First-principles data

At the MACE-MPA-0 (machine-learned potential) level, Ta₄Co₃ (No. 191) shows a volume per atom of 15 Å³/atom.
According to DFT (r2SCAN), YNiCuZn (No. 160) (+2% strain applied along the [11-20] axis) has a volume per atom of 17 Å³/atom.